DFT results

[PET-MAD-S 1.6 (machine-learned potential)] GaB2P2Sb [P3m1]: bulk modulus = 108 GPa
[MACE-MPA-0 (machine-learned potential)] monoclinic Cd3AsClI2 [Pm]: bulk modulus = 17 GPa
[HSE] cubic Ni4GaGe3 [Im-3m]: bulk modulus = 157 GPa
[r²SCAN] monoclinic Ta3Ge5As [C2]: bulk modulus = 160 GPa
[PET-MAD-S 1.6 (machine-learned potential)] Na3HF2 [P-3m1]: bulk modulus = 38 GPa
[rVV10] monoclinic SnPt2S2TeSe3 [Cm]: bulk modulus = 45 GPa
[SevenNet-l3i5 (machine-learned potential)] CaZrCu2 [P4/mmm]: bulk modulus = 77 GPa
[GGA-PBEsol] tetragonal ordered Rb0.5Na0.5InSi [P4mm]: bulk modulus = 23 GPa
[MACE-MPA-0 (machine-learned potential)] tetragonal V4Fe5CoAl2 [I4/mmm]: bulk modulus = 162 GPa
[HSE] La3P2Se [Immm]: bulk modulus = 77 GPa
[MACE-MPA-0 (machine-learned potential)] Ca4Mg4SnGe3 [I4mm]: bulk modulus = 44 GPa
[MACE-MPA-0+D3(BJ) (machine-learned potential)] monoclinic Mg2Hf2GeO8 [C2]: bulk modulus = 127 GPa
[PET-OMat-S (machine-learned potential)] NbRu2RhAl2 [P4mm]: bulk modulus = 197 GPa
[GGA-PBEsol] tetragonal TiTaCu [P4/nmm]: bulk modulus = 162 GPa
[HISS] cubic RuRhInSn [F-43m]: bulk modulus = 197 GPa
[DFT-LDA] tetragonal ordered GaSb0.2As0.8 [I-4]: bulk modulus = 69 GPa
[SevenNet-l3i5 (machine-learned potential)] Cs2KRbAu2P2 [Pm]: bulk modulus = 14 GPa
[GGA-PBEsol] monoclinic Cu3AlNi2O6 [C2/m] (remark: doubtful: it relaxed to a cell whose proportions differ from the given one's by over 8%): bulk modulus = 180 GPa
[DFT-LDA] tetragonal Ba3CuN2O [P4/mmm]: bulk modulus = 81 GPa
[HSE] Heusler FeCo2Sn: bulk modulus = 155 GPa
[PET-OMat-S (machine-learned potential)] orthorhombic CoPtCu [Imm2]: bulk modulus = 186 GPa
[PET-MAD-S 1.6 (machine-learned potential)] orthorhombic V2Pt [Fmmm]: bulk modulus = 224 GPa
[GGA-PBEsol] triclinic BeInAlSeS3 [P1]: bulk modulus = 50 GPa
[GGA-PBEsol] Cu3Al [P63/mmc]: bulk modulus = 152 GPa